Relaxed structures from a DFT study of interstitial O near the interface of HfO2 on Si(001)

They can include metastable forms and reference structures, such as a clean host or a free molecule. Learned potentials proposed many of the starting structures, and made any amorphous part.

A periodic cell (H4Hf39O91Si104, charge +1, net moment 1 μB), relaxed in HSE06:
238
Lattice="10.8885 0 0 0 10.8885 0 -0.3885 -0.5417 31.6355" pbc="T T T"
O 1.324 9.364 0.188
O 1.174 4.141 0.314
Si 7.634 8.398 0.407
Si 0.156 10.494 0.403
Si 5.361 10.721 0.442
Si 2.398 3.082 0.557
Si 5.826 4.981 0.739
Si 10.862 5.197 0.658
Si 2.384 8.233 0.705
Si 7.439 3.194 0.765
Si 1.223 1.327 1.682
Si 9.32 9.497 1.699
Si 6.523 1.351 1.856
Si 9.293 4.047 1.937
Si 3.965 4.121 1.934
Si 6.683 6.81 1.904
Si 3.917 9.521 1.885
Si 1.125 6.76 1.972
Si 8.004 -0.004 3.11
Si 10.715 2.618 3.141
Si 2.536 0.033 3.175
Si 5.267 8.142 3.226
Si 10.612 8.167 3.198
Si 5.203 2.673 3.283
Si 2.573 5.459 3.268
Si 8.036 5.489 3.298
Si 9.337 1.325 4.529
Si 1.174 4.035 4.516
Si 1.137 9.541 4.505
Si 6.648 9.535 4.516
Si 3.854 1.336 4.62
Si 6.609 4.082 4.561
Si 3.89 6.829 4.608
Si 9.363 6.827 4.648
Si 5.271 -0.023 5.904
Si 10.677 -0.018 5.907
Si 2.504 2.718 5.94
Si 7.985 2.707 5.891
Si 5.244 5.438 5.929
Si 10.739 5.417 5.913
Si 2.494 8.189 5.903
Si 7.963 8.19 5.934
Si 9.344 4.073 7.24
Si 3.882 9.523 7.244
Si 1.135 1.356 7.26
Si 6.617 1.354 7.263
Si 3.875 4.086 7.284
Si 1.175 6.799 7.28
Si 6.6 6.816 7.26
Si 9.323 9.531 7.29
Si 2.52 0.001 8.586
Si 5.253 2.721 8.625
Si 10.683 2.723 8.624
Si 7.979 5.447 8.58
Si 5.221 8.157 8.614
Si 10.679 8.155 8.635
Si 7.961 0.001 8.655
Si 2.526 5.445 8.662
Si 3.851 1.365 9.946
Si 6.633 4.105 9.946
Si 1.172 9.537 9.946
Si 9.332 1.38 9.986
Si 1.141 4.075 9.997
Si 3.9 6.803 10.001
Si 9.307 6.783 9.971
Si 6.561 9.517 9.977
Si 5.191 0.017 11.319
Si 10.722 0.022 11.316
Si 7.994 2.777 11.331
Si 5.273 5.422 11.341
Si 7.9 8.112 11.321
Si 2.517 8.184 11.315
Si 2.509 2.701 11.351
Si 10.657 5.435 11.358
Si 9.307 9.514 12.538
Si 6.551 1.446 12.585
Si 1.169 6.804 12.641
Si 3.911 4.044 12.664
Si 3.827 9.56 12.693
Si 1.155 1.371 12.754
Si 9.332 4.093 12.78
Si 6.587 6.754 12.762
Si 7.958 0.063 13.797
Si 10.627 8.166 13.917
Si 2.565 5.432 13.972
Si 5.173 8.179 14.02
Si 2.496 0.007 14.144
Si 5.242 2.708 14.095
Si -0.135 2.774 14.166
Si 7.944 5.397 14.194
Si 6.64 9.603 15.117
Si 9.219 1.354 15.269
Si 9.429 6.781 15.381
Si 3.692 6.937 15.38
Si 1.013 9.503 15.355
Si 3.949 1.306 15.495
Si 1.337 4.143 15.494
Si 6.581 3.992 15.575
Si 8.065 8.351 16.445
Si 10.256 -0.252 16.546
O 4.491 6.226 16.613
Si 1.862 7.743 16.576
Si 5.525 -0.011 16.737
Si 7.669 2.284 16.749
Si 0.315 5.906 16.709
Si 2.935 2.936 16.886
O 9.119 9.509 17.169
O 6.613 1.112 17.274
Si 5.278 4.989 17.282
O 6.965 7.653 17.356
O 4.111 3.845 17.682
H 8.348 2.837 17.943
H 2.298 8.123 17.937
O 4.97 9.916 17.934
O 10.577 0.39 18.017
O 2.246 2.217 18.15
O -0.013 5.416 18.201
O 5.949 5.534 18.639
Hf 6.014 7.972 19.108
Hf 9.251 10.206 19.325
O 7.759 8.938 19.433
Hf 1.017 1.36 19.467
O 1.694 10.261 19.541
O 3.947 7.849 19.577
Hf 3.701 9.978 19.71
O 10.604 2.805 19.784
O 8.11 0.865 19.9
O 4.36 1.037 19.948
O 8.645 6.119 19.902
Hf 10.164 4.821 19.973
O 6.028 2.952 20.126
Hf 4.006 3.144 20.286
O 10.152 8.72 20.304
O 2.536 4.536 20.503
Hf 6.897 4.908 20.516
O 5.527 9.682 20.593
O 8.568 3.743 20.691
O 10.514 0.346 20.782
Hf 6.281 0.861 20.807
O 6.573 7.085 20.783
O 2.134 1.965 21.05
O 4.864 5.024 21.107
Hf 3.366 6.585 21.162
Hf 8.445 7.818 21.204
Hf 9.247 1.97 21.408
O 0.384 5.25 21.55
Hf 0.885 9.544 21.483
O 1.552 7.615 21.592
O 2.972 10.045 21.63
O 7.647 9.866 21.902
O 7.353 1.888 22.227
O 4.076 2.85 22.296
Hf 1.694 3.785 22.303
O 4.453 7.65 22.334
O 9.173 6.317 22.456
O -0.181 2.794 22.565
O 6.941 4.891 22.567
O 5.263 0.418 22.651
Hf 3.218 0.824 22.763
O 10.203 8.704 22.839
Hf 5.739 9.079 22.776
O 3.064 5.422 22.951
Hf 0.192 6.738 23.02
O 1.112 -0.272 23.268
Hf 5.045 4.515 23.269
O 7.46 7.943 23.27
O 9.289 0.732 23.4
O 2.067 2.228 23.683
Hf 8.65 9.737 23.732
Hf 0.245 1.455 24.105
Hf 6.792 1.467 24.132
O 0.897 5.022 24.076
Hf 7.875 5.989 24.055
O 1.656 7.712 24.359
O 6.718 10.337 24.439
O 3.334 -0.289 24.504
O 5.978 3.219 24.47
O 5.765 5.978 24.544
O 5.017 8.569 24.768
O 9.97 6.633 24.864
Hf 2.642 5.983 24.97
O 3.691 4.239 25.104
O 8.584 4.4 25.247
Hf 1.687 9.558 25.284
O 5.149 1.295 25.612
O 0.283 2.839 25.556
O 8.9 9.591 25.718
O 0.769 0.384 25.805
O 8.021 1.496 25.775
Hf 10.553 4.782 25.79
O 7.688 7.024 25.873
Hf 4.809 10.242 25.916
Hf 5.713 7.235 26.124
Hf 4.431 2.984 26.398
O 3.69 6.826 26.502
O 1.447 5.648 26.566
Hf 9.45 7.752 26.59
O 0.382 8.699 26.751
O 3.083 9.473 26.801
Hf 7.842 3.27 26.879
O 5.978 4.161 26.929
O 6.259 9.171 27.067
Hf 8.057 -0.157 27.326
Hf 0.528 1.81 27.374
O 2.561 2.677 27.35
O 9.821 3.37 27.377
O 9.938 5.973 27.531
O 9.865 0.48 27.87
O 4.537 0.291 27.957
O 7.141 1.673 28.033
Hf 2.374 6.651 28.136
O 6.149 6.71 28.137
O 8.943 8.889 28.227
O 1.471 0.205 28.567
O 3.718 5.268 28.683
Hf -0.034 9.71 28.704
O 4.774 2.926 28.799
O 7.862 4.3 28.76
Hf 3.154 9.917 28.82
Hf 5.891 4.864 28.904
Hf 10.141 4.611 29.035
O 1.676 8.448 29.014
O 0.582 2.965 29.096
O 6.973 -0.468 29.202
Hf 2.556 3.604 29.162
O 1.25 5.349 29.203
Hf 6.383 8.465 29.186
Hf 5.678 1.14 29.283
O 4.407 8.431 29.265
O 7.493 7.371 30.527
O 10.224 10.251 30.524
O 4.449 -0.03 30.66
O 2.783 2.441 30.776
O 5.376 4.856 30.82
H 7.277 2.315 30.927
O 9.788 5.121 30.919
H 2.653 7.012 31.194
O 6.091 9.032 31.628

A periodic cell (H4Hf39O91Si104, charge -1, net moment 1 μB), relaxed in HSE06:
238
Lattice="10.8885 0 0 0 10.8885 0 -0.3885 -0.5417 31.6355" pbc="T T T"
O 1.32 9.355 0.188
O 1.179 4.14 0.304
Si 7.629 8.388 0.416
Si 0.157 10.491 0.419
Si 5.351 10.706 0.452
Si 2.4 3.079 0.572
Si 10.867 5.192 0.673
Si 2.377 8.229 0.728
Si 7.431 3.186 0.782
Si 5.824 4.978 0.754
Si 1.225 1.323 1.702
Si 9.316 9.492 1.71
Si 6.516 1.338 1.867
Si 9.295 4.041 1.948
Si 6.681 6.804 1.921
Si 3.913 9.514 1.908
Si 3.963 4.117 1.952
Si 1.123 6.753 1.996
Si 8.001 -0.011 3.127
Si 2.536 0.03 3.199
Si 10.715 2.614 3.161
Si 5.267 8.136 3.248
Si 10.607 8.162 3.218
Si 5.199 2.664 3.301
Si 2.573 5.453 3.292
Si 8.039 5.483 3.314
Si 1.176 4.027 4.545
Si 1.136 9.535 4.531
Si 6.65 9.528 4.541
Si 9.338 1.317 4.551
Si 6.611 4.074 4.582
Si 3.893 6.821 4.636
Si 3.854 1.331 4.65
Si 9.363 6.82 4.675
Si 5.273 -0.029 5.924
Si 10.677 -0.023 5.926
Si 7.988 2.7 5.907
Si 5.249 5.431 5.948
Si 10.742 5.412 5.933
Si 2.497 8.182 5.921
Si 2.505 2.711 5.964
Si 7.965 8.183 5.954
Si 1.136 1.347 7.287
Si 6.622 1.346 7.286
Si 3.882 4.08 7.311
Si 9.349 4.063 7.264
Si 1.182 6.792 7.306
Si 6.605 6.808 7.287
Si 3.886 9.514 7.269
Si 9.327 9.524 7.315
Si 2.526 -0.008 8.594
Si 5.259 2.713 8.632
Si 10.684 2.714 8.634
Si 7.988 5.441 8.587
Si 5.226 8.148 8.625
Si 10.685 8.147 8.641
Si 7.967 -0.006 8.663
Si 2.534 5.44 8.671
Si 3.859 1.353 9.959
Si 9.336 1.37 10.005
Si 1.148 4.067 10.009
Si 6.644 4.098 9.957
Si 3.909 6.794 10.021
Si 9.318 6.774 9.986
Si 1.18 9.527 9.961
Si 6.568 9.511 9.991
Si 5.199 0.011 11.31
Si 10.73 0.013 11.31
Si 2.517 2.693 11.338
Si 8 2.771 11.328
Si 5.284 5.41 11.335
Si 10.672 5.429 11.35
Si 7.911 8.103 11.307
Si 2.526 8.177 11.315
Si 9.31 9.507 12.536
Si 6.556 1.439 12.59
Si 1.182 6.794 12.649
Si 3.919 4.032 12.665
Si 3.839 9.556 12.696
Si 1.167 1.365 12.751
Si 9.347 4.086 12.777
Si 6.598 6.747 12.757
Si 7.963 0.054 13.768
Si 10.634 8.155 13.891
Si 2.584 5.419 13.96
Si 5.192 8.173 14.003
Si 2.508 0.006 14.13
Si 5.236 2.694 14.083
Si -0.119 2.77 14.152
Si 7.962 5.395 14.173
Si 6.663 9.594 15.118
Si 9.226 1.344 15.246
Si 1.019 9.496 15.33
Si 9.45 6.775 15.377
Si 3.714 6.928 15.363
Si 3.956 1.291 15.519
Si 6.588 3.985 15.548
Si 1.358 4.136 15.501
Si 8.093 8.342 16.41
Si 10.269 -0.256 16.522
Si 1.873 7.734 16.546
O 4.507 6.242 16.628
Si 5.544 -0.024 16.72
Si 7.673 2.274 16.719
Si 0.331 5.897 16.685
Si 2.956 2.937 16.881
O 9.138 9.509 17.177
O 6.627 1.104 17.283
Si 5.301 4.988 17.26
O 7.012 7.649 17.366
O 4.136 3.85 17.701
H 8.357 2.834 17.912
H 2.299 8.132 17.907
O 10.597 0.398 18.004
O 5.013 9.902 17.959
O 2.299 2.258 18.206
O -0.004 5.429 18.198
O 5.976 5.53 18.627
Hf 6.026 7.986 19.063
Hf 9.257 10.211 19.298
Hf 1.021 1.362 19.442
O 7.752 8.962 19.446
O 1.705 10.268 19.544
O 3.956 7.857 19.581
Hf 3.714 9.98 19.699
O 10.613 2.811 19.785
O 8.115 0.867 19.903
Hf 10.176 4.831 19.95
O 8.658 6.135 19.913
O 4.356 1.044 19.955
O 6.016 2.957 20.134
Hf 3.988 3.151 20.225
O 10.148 8.733 20.303
O 2.529 4.549 20.494
Hf 6.895 4.924 20.492
O 5.519 9.703 20.622
O 8.565 3.751 20.661
O 10.518 0.354 20.774
Hf 6.282 0.881 20.802
O 6.572 7.098 20.762
O 2.124 1.966 21.05
O 4.859 5.04 21.085
Hf 3.375 6.597 21.149
Hf 8.437 7.826 21.193
Hf 9.254 1.984 21.386
O 0.38 5.255 21.548
Hf 0.888 9.558 21.475
O 1.551 7.625 21.588
O 2.975 10.055 21.631
O 7.638 9.88 21.919
O 7.368 1.902 22.225
O 4.051 2.879 22.266
Hf 1.704 3.788 22.288
O 4.458 7.653 22.337
O 9.173 6.332 22.465
O -0.18 2.799 22.563
O 6.936 4.908 22.555
O 5.269 0.457 22.657
Hf 3.223 0.847 22.74
O 10.206 8.714 22.844
Hf 5.736 9.095 22.77
O 3.063 5.432 22.947
Hf 0.194 6.745 23.013
Hf 5.039 4.523 23.244
O 1.111 -0.265 23.269
O 7.45 7.946 23.268
O 9.287 0.735 23.414
O 2.07 2.236 23.682
Hf 8.649 9.74 23.73
Hf 0.247 1.465 24.099
Hf 6.799 1.474 24.125
O 0.899 5.033 24.079
Hf 7.871 5.995 24.051
O 5.958 3.214 24.441
O 1.663 7.721 24.357
O 6.708 10.345 24.442
O 3.343 -0.272 24.497
O 5.765 5.976 24.547
O 5.015 8.573 24.774
O 9.976 6.64 24.868
Hf 2.643 5.992 24.967
O 3.689 4.247 25.103
O 8.583 4.405 25.254
Hf 1.694 9.572 25.274
O 5.164 1.304 25.635
O 0.283 2.848 25.555
O 8.886 9.596 25.723
O 0.776 0.397 25.804
O 8.016 1.503 25.785
Hf 10.557 4.794 25.793
O 7.692 7.031 25.872
Hf 4.811 10.249 25.916
Hf 5.718 7.24 26.125
Hf 4.433 2.993 26.396
O 3.696 6.83 26.503
O 1.453 5.661 26.571
Hf 9.457 7.761 26.589
O 0.38 8.717 26.736
O 3.082 9.489 26.798
Hf 7.852 3.268 26.893
O 5.989 4.155 26.93
O 6.254 9.171 27.075
Hf 8.055 -0.16 27.337
Hf 0.532 1.817 27.372
O 2.567 2.68 27.355
O 9.831 3.38 27.382
O 9.942 5.983 27.537
O 9.867 0.489 27.869
O 4.544 0.286 27.971
O 7.153 1.67 28.055
Hf 2.398 6.66 28.145
O 6.154 6.707 28.142
O 8.954 8.897 28.229
O 1.475 0.212 28.567
O 3.731 5.261 28.682
Hf -0.032 9.719 28.714
O 4.782 2.921 28.805
O 7.87 4.301 28.766
Hf 3.154 9.924 28.828
Hf 5.899 4.86 28.917
Hf 10.158 4.621 29.045
O 1.667 8.454 29.006
O 0.59 2.969 29.096
O 6.97 -0.479 29.209
Hf 2.563 3.601 29.174
O 1.266 5.354 29.204
O 4.372 8.394 29.237
Hf 6.357 8.457 29.207
Hf 5.684 1.137 29.302
O 7.483 7.363 30.526
O 10.237 10.255 30.53
O 4.439 -0.06 30.65
O 2.785 2.438 30.781
O 5.385 4.85 30.825
H 7.247 2.307 30.933
O 9.804 5.123 30.923
H 2.645 7.011 31.211
O 6.072 9.012 31.604

A periodic cell (H8Hf78O181Si208), relaxed in HSE06:
475
Lattice="10.8885 10.8885 0 -10.8885 10.8885 0 -0.3885 -0.5417 31.6355" pbc="T T T"
O 1.332 9.359 0.181
O 1.33 20.251 0.182
O 1.179 4.141 0.304
O 1.179 15.031 0.309
Si -3.254 8.396 0.399
Si 7.639 8.399 0.405
Si 0.162 10.488 0.401
Si -5.526 10.72 0.445
Si 5.371 10.726 0.445
Si 0.161 21.38 0.408
Si 2.4 3.078 0.555
Si 2.4 13.967 0.56
Si -0.024 5.193 0.657
Si 2.391 8.23 0.706
Si -5.06 15.865 0.738
Si 5.831 15.864 0.735
Si -0.024 16.082 0.665
Si 2.387 19.12 0.709
Si -3.451 14.079 0.765
Si 7.441 14.078 0.766
Si 1.23 1.322 1.685
Si -1.563 9.492 1.696
Si 9.327 9.493 1.703
Si 1.229 12.208 1.683
Si -1.588 4.041 1.937
Si 3.967 4.111 1.934
Si -4.198 6.804 1.899
Si 6.69 6.805 1.901
Si -6.966 9.515 1.889
Si 3.927 9.516 1.885
Si -4.361 12.234 1.86
Si 6.532 12.235 1.864
Si -1.591 14.928 1.939
Si 3.97 15 1.934
Si 1.133 6.754 1.972
Si 1.131 17.644 1.976
Si -0.165 2.614 3.15
Si -2.878 10.878 3.117
Si 8.013 10.879 3.122
Si -0.166 13.5 3.15
Si -5.612 8.134 3.231
Si 5.277 8.135 3.234
Si -0.267 8.163 3.203
Si -8.346 10.916 3.183
Si 2.545 10.915 3.182
Si -0.268 19.052 3.207
Si -2.846 5.484 3.3
Si 2.581 5.451 3.276
Si -5.68 13.557 3.292
Si 5.211 13.559 3.292
Si 2.581 16.34 3.274
Si -2.847 16.372 3.302
Si 1.185 4.026 4.528
Si -4.23 9.525 4.523
Si 1.149 9.534 4.516
Si 6.661 9.526 4.527
Si -1.54 12.203 4.54
Si 9.351 12.204 4.542
Si 1.185 14.916 4.526
Si 1.148 20.423 4.517
Si 3.904 6.817 4.623
Si -7.025 12.217 4.632
Si 3.864 12.218 4.631
Si -4.27 14.964 4.572
Si 6.62 14.964 4.572
Si 3.902 17.708 4.618
Si -1.515 6.818 4.656
Si -1.516 17.706 4.658
Si -0.139 5.407 5.923
Si 5.26 5.426 5.949
Si -2.916 8.18 5.943
Si 2.508 8.181 5.916
Si 7.976 8.181 5.946
Si -5.607 10.854 5.914
Si -0.199 10.861 5.92
Si 5.284 10.857 5.914
Si 10.691 10.861 5.922
Si -2.894 13.588 5.901
Si 7.996 13.588 5.901
Si -0.138 16.297 5.923
Si 5.257 16.318 5.941
Si 2.506 19.069 5.913
Si 2.513 2.707 5.954
Si 2.514 13.599 5.951
Si 1.15 1.341 7.283
Si -1.531 4.06 7.257
Si 3.889 4.067 7.305
Si -4.274 6.805 7.277
Si 1.191 6.785 7.294
Si 6.621 6.807 7.282
Si -6.992 9.509 7.261
Si -1.553 9.518 7.304
Si 3.899 9.513 7.262
Si 9.342 9.518 7.309
Si -4.26 12.231 7.275
Si 1.148 12.235 7.277
Si 6.632 12.232 7.277
Si -1.531 14.952 7.256
Si 3.89 14.964 7.3
Si 1.192 17.676 7.295
Si -0.192 2.709 8.639
Si -2.895 5.435 8.593
Si -5.653 8.143 8.63
Si -0.196 8.14 8.642
Si 5.242 8.148 8.632
Si -8.353 10.87 8.606
Si 2.538 10.883 8.6
Si -5.626 13.584 8.645
Si -0.193 13.602 8.637
Si 5.269 13.598 8.636
Si -2.885 16.329 8.6
Si 2.542 5.431 8.675
Si -2.916 10.876 8.664
Si 7.979 10.877 8.666
Si 2.542 16.324 8.675
Si -0.188 19.031 8.652
Si -1.539 1.362 10.007
Si -4.238 4.091 9.964
Si 1.164 4.055 10.015
Si -6.97 6.787 10.025
Si -1.563 6.768 9.989
Si 3.917 6.792 10.019
Si -9.69 9.513 9.978
Si -4.311 9.503 9.996
Si 1.189 9.522 9.955
Si 6.587 9.507 10
Si -7.018 12.216 9.983
Si 3.871 12.245 9.969
Si -1.547 12.256 9.998
Si -4.244 14.983 9.953
Si 1.159 14.953 10.014
Si -1.548 17.66 10.004
Si -0.146 0.003 11.331
Si -2.877 2.761 11.342
Si -2.971 8.098 11.327
Si 7.933 8.103 11.339
Si 2.536 8.176 11.326
Si -0.153 10.893 11.315
Si 5.215 10.898 11.331
Si -2.892 13.654 11.329
Si 2.526 2.676 11.366
Si -5.599 5.404 11.36
Si -0.204 5.421 11.364
Si 5.289 5.408 11.353
Si -8.345 8.158 11.353
Si -5.684 10.86 11.359
Si 2.525 13.586 11.363
Si -0.189 16.313 11.391
Si -1.569 9.505 12.547
Si 9.339 9.501 12.574
Si -4.33 12.325 12.596
Si 6.574 12.323 12.612
Si 3.923 4.029 12.678
Si 1.188 6.798 12.656
Si 3.848 9.555 12.708
Si 3.922 14.925 12.698
Si 1.225 17.662 12.709
Si 1.181 1.338 12.782
Si -1.524 4.071 12.787
Si -4.279 6.738 12.779
Si 6.604 6.747 12.775
Si -7.025 9.492 12.77
Si 1.168 12.242 12.754
Si -1.555 14.969 12.778
Si -2.929 10.939 13.779
Si 7.981 10.941 13.805
Si -0.242 8.162 13.915
Si -0.218 19.037 13.94
Si 2.586 5.42 13.981
Si 5.198 8.175 14.029
Si -5.685 8.088 14.115
Si 2.517 10.898 14.148
Si -5.644 13.58 14.103
Si -0.15 13.634 14.141
Si 5.256 13.592 14.107
Si 2.63 16.3 14.073
Si -0.113 2.752 14.177
Si -2.908 5.382 14.18
Si -8.367 10.859 14.175
Si -2.923 16.277 14.199
Si -4.226 9.594 15.125
Si 6.663 9.599 15.143
Si -1.647 1.337 15.288
Si 1.033 9.503 15.35
Si -1.673 12.224 15.259
Si -1.439 6.776 15.383
Si 3.712 6.932 15.381
Si -9.792 9.421 15.408
Si -1.438 17.662 15.397
Si 1.352 4.134 15.513
Si -6.928 12.179 15.53
Si 3.948 12.201 15.531
Si 1.293 14.984 15.493
Si -4.309 4.035 15.571
Si -6.979 6.723 15.604
Si -4.301 14.874 15.571
Si 8.088 8.338 16.437
Si -2.791 8.358 16.412
Si -0.612 10.637 16.533
Si 10.304 10.599 16.55
O 4.5 6.244 16.644
Si 1.87 7.734 16.563
Si 1.973 18.507 16.625
Si 0.322 5.897 16.698
Si -5.344 10.867 16.732
Si 5.534 10.884 16.732
Si -3.214 13.163 16.742
Si 0.323 16.754 16.696
Si 7.664 13.193 16.752
Si 2.945 2.935 16.889
Si 2.901 13.855 16.866
Si 5.13 16.098 17.079
O -1.736 9.507 17.177
O 9.149 9.494 17.186
O -3.916 7.672 17.317
O -4.259 11.99 17.294
O 6.616 12.015 17.283
Si -5.599 15.877 17.277
O 7 7.638 17.373
O 4.018 14.914 17.525
O -6.765 14.735 17.701
H -2.538 2.848 17.948
H 2.299 8.12 17.925
H -2.523 13.717 17.932
O -0.303 0.399 18.017
O -5.896 9.903 17.953
O 4.996 9.916 17.953
O -0.3 11.306 18.003
H 2.183 18.933 18.026
O 2.263 2.25 18.189
O -0.024 5.436 18.204
O -0.021 16.297 18.204
O 2.354 13.198 18.256
O -5.168 5.759 18.503
O -4.925 16.417 18.639
Hf -4.912 7.999 19.03
Hf 6.012 7.987 19.078
Hf -1.651 10.221 19.3
Hf 9.238 10.223 19.309
O -3.162 8.97 19.407
O 7.74 8.967 19.439
Hf 1.017 12.268 19.446
Hf 0.995 1.384 19.457
O -9.208 10.289 19.55
O 1.69 10.281 19.526
O -6.978 7.897 19.578
O 3.942 7.86 19.572
Hf -7.199 10.008 19.713
Hf 3.693 9.981 19.696
O -0.31 2.834 19.78
O -2.304 6.137 19.849
O -0.289 13.705 19.781
O -2.785 11.77 19.9
O 8.089 11.771 19.883
O -6.542 11.954 19.944
O -2.246 17.029 19.913
Hf -0.765 4.851 19.953
O 4.338 11.934 19.953
O 5.975 13.893 20.039
Hf -0.73 15.724 19.965
O -4.876 13.857 20.138
Hf 3.95 14.047 20.224
Hf -6.903 14.054 20.249
O -0.771 8.738 20.302
O -0.755 19.632 20.303
Hf -4.053 4.947 20.445
O 2.52 4.561 20.492
O 2.492 15.441 20.493
Hf -4.001 15.816 20.507
O -2.375 3.771 20.643
O -5.391 9.723 20.623
O 5.509 9.704 20.605
O -4.364 7.111 20.725
O -2.332 14.643 20.679
O -0.4 0.373 20.778
O 6.56 7.104 20.771
O -0.376 11.25 20.765
Hf -4.618 11.777 20.802
Hf 6.255 11.767 20.781
O -8.78 12.872 21.049
O 4.849 5.046 21.093
Hf 3.354 6.601 21.144
O 2.106 12.857 21.056
O 4.823 15.941 21.055
Hf 3.351 17.506 21.143
Hf -2.502 7.838 21.162
Hf -2.462 18.724 21.197
Hf -1.674 2.008 21.372
Hf -1.645 12.871 21.395
O 0.359 5.265 21.53
Hf -10.023 9.57 21.476
Hf 0.87 9.569 21.472
O 1.534 7.635 21.571
O -7.937 10.075 21.637
O 2.959 10.058 21.621
O 0.361 16.161 21.556
O 1.53 18.53 21.592
O -3.258 9.887 21.891
O 7.621 9.893 21.908
O -3.535 12.791 22.23
O 7.321 12.817 22.183
O 4.055 13.767 22.247
Hf 1.673 3.803 22.283
O -6.453 7.669 22.327
O 4.438 7.662 22.328
O -6.848 13.771 22.278
Hf 1.682 14.693 22.293
O -1.732 6.351 22.414
O -3.975 4.944 22.49
O -1.737 17.229 22.464
O -0.215 2.813 22.552
O 5.255 11.341 22.642
O -0.192 13.701 22.562
O -3.968 15.795 22.566
O -5.642 11.356 22.657
Hf 3.209 11.741 22.734
O -0.679 8.734 22.848
Hf -5.174 9.11 22.761
Hf 5.716 9.099 22.764
Hf -7.688 11.75 22.753
O -0.709 19.613 22.84
O 3.043 5.442 22.939
O 3.053 16.327 22.939
Hf 0.174 6.761 22.992
Hf 0.173 17.647 23.017
O -3.457 7.955 23.234
Hf 5.033 15.419 23.225
O 7.434 7.963 23.268
O -9.814 10.633 23.269
O 1.112 10.641 23.258
Hf -5.869 15.424 23.252
O -1.595 11.626 23.39
O 9.227 11.655 23.408
O 2.035 2.249 23.674
Hf -2.25 9.752 23.711
Hf 8.625 9.752 23.727
O 2.065 13.139 23.678
Hf -3.032 6.007 24.017
Hf 0.21 1.476 24.088
O 0.877 5.044 24.058
Hf -4.121 12.37 24.125
Hf 0.243 12.363 24.096
Hf 6.796 12.376 24.098
O 0.885 15.93 24.075
Hf -3.037 16.894 24.052
O 1.646 7.732 24.342
O -4.188 10.349 24.422
O 6.685 10.359 24.444
O 5.999 14.133 24.398
O 1.643 18.616 24.358
O -5.131 5.987 24.516
O 5.743 5.992 24.543
O -7.577 10.626 24.499
O 3.332 10.628 24.488
O -4.955 14.114 24.458
O -0.938 6.649 24.836
O -5.894 8.583 24.762
O 4.994 8.586 24.764
O -0.933 17.537 24.866
Hf 2.621 6.003 24.953
Hf 2.632 16.882 24.957
O 3.666 4.257 25.094
O 3.69 15.138 25.092
O -2.324 4.418 25.222
O -2.322 15.304 25.246
Hf -9.224 9.58 25.272
Hf 1.686 9.58 25.26
O 0.261 2.857 25.541
O -5.749 12.192 25.625
O 5.144 12.228 25.597
O 0.269 13.744 25.552
O -2.009 9.609 25.704
O 8.876 9.607 25.715
Hf -0.357 4.801 25.769
O -3.212 7.045 25.838
O -10.147 11.293 25.794
O 0.765 11.291 25.798
O -2.888 12.399 25.768
O 8.002 12.401 25.773
Hf -0.35 15.689 25.787
Hf -6.103 10.251 25.912
Hf 4.813 10.276 25.892
O -3.221 17.928 25.872
Hf -5.184 7.244 26.104
Hf 5.691 7.257 26.12
Hf -6.471 13.892 26.383
Hf 4.401 13.886 26.406
O 1.425 5.664 26.55
O -7.206 6.832 26.492
O 3.669 6.837 26.495
Hf -1.449 7.771 26.565
O 1.438 16.55 26.56
Hf -1.458 18.657 26.586
O 0.37 8.716 26.727
O 0.358 19.61 26.74
O -7.829 9.487 26.794
O 3.082 9.495 26.781
Hf -3.064 3.284 26.861
O -4.927 4.171 26.911
Hf -3.058 14.169 26.879
O -4.921 15.06 26.921
O -4.647 9.179 27.057
O 6.243 9.191 27.062
O 2.544 2.689 27.34
Hf -2.847 10.741 27.317
Hf 8.039 10.752 27.321
Hf 0.51 1.826 27.359
O -1.085 3.387 27.361
Hf 0.512 12.712 27.368
O 2.539 13.582 27.352
O -1.079 14.274 27.375
O -0.971 5.991 27.512
O -0.964 16.878 27.529
O -1.04 0.496 27.867
O 4.527 11.205 27.945
O -1.037 11.38 27.86
O -6.366 11.18 27.96
O -3.754 12.571 28.035
O 7.133 12.583 28.035
O -4.75 6.721 28.12
Hf 2.353 6.655 28.122
O 6.128 6.726 28.136
Hf 2.368 17.553 28.128
O -1.953 8.901 28.209
O 8.924 8.904 28.225
O -9.432 11.106 28.558
O 1.461 11.105 28.556
O -3.039 4.318 28.745
O 3.7 5.274 28.677
Hf -0.043 9.72 28.69
O 3.706 16.167 28.682
Hf -0.051 20.614 28.7
Hf -7.753 9.926 28.817
Hf 3.148 9.928 28.793
O -6.127 13.821 28.786
O 4.758 13.83 28.785
O -3.041 15.204 28.755
Hf -5.009 4.875 28.895
Hf -5.014 15.764 28.9
Hf -0.767 4.625 29.023
O -9.232 8.458 29.002
O 1.669 8.456 28.989
Hf -0.759 15.514 29.036
O 0.562 2.975 29.084
O 0.566 13.865 29.095
Hf 2.538 3.608 29.156
O 1.231 5.356 29.188
O -6.506 8.429 29.249
Hf -4.527 8.47 29.181
Hf 6.38 8.479 29.189
O -3.929 10.424 29.189
O 6.962 10.438 29.193
Hf 2.537 14.506 29.168
O 1.239 16.251 29.196
O 4.404 8.458 29.266
Hf -5.223 12.036 29.281
Hf 5.666 12.044 29.283
O -3.406 7.375 30.51
O 7.494 7.377 30.519
O -0.657 10.243 30.517
O 10.226 10.251 30.526
O -6.439 10.859 30.66
O 4.464 10.879 30.665
O -5.505 4.852 30.812
O -8.112 13.33 30.763
O 2.778 13.336 30.769
O -5.514 15.742 30.815
O -1.1 5.114 30.914
H -3.625 13.199 30.923
H 7.269 13.2 30.924
O -1.1 16.007 30.923
H 2.653 7.011 31.187
H 2.652 17.9 31.193
O -4.802 9.029 31.612
O 6.098 9.036 31.614
